First-principles data

[r2SCAN+rVV10] Ag1 Bi5 Nb4 O18 in Cm: magnetic moment per atom = 0.00 μB per atom
[r2SCAN] MnFe4SiB2 in I4/mcm, (114) surface: surface energy = 2.51 J m-2
[r2SCAN+U+rVV10] Br2 Ni5 O12 Te4 in C2/c: E_exfol = 29.0 meV Å⁻²
[r2SCAN] Ca1 Mn1 Nd1 O6 Ti1 in Pc: formation energy from the elements = -3.19 eV/atom
[r2SCAN+rVV10] Al1 O1 Y3 in Pm3̄m, (110) surface plane: surface energy = 1.45 J m-2
[HSE06 with spin-orbit coupling where it matters, averaged at 300 K, over all directions] CdIn4As4Se in Cm, carriers: holes: HSE06 mean hole effective mass mh* = 0.54 mₑ
[r2SCAN+rVV10] La4 N2 O1 in R3̄m (remark: the magnetic order is undecided): magnetic moment per atom = 0.12 μB per atom
[r2SCAN+rVV10] BaPt(PO4)2 in C2/m: elongation of the equilibrium crystal shape = 1.28, flatness of the equilibrium crystal shape = 1.047, area fraction of the dominant facet family in the Wulff shape = 32 %, surface energy weighted by Wulff facet area fractions = 1.11 J m-2, ΔEf (5 nm particle) = -2.139 eV/atom, sphericity Ψ of the equilibrium particle shape = 0.92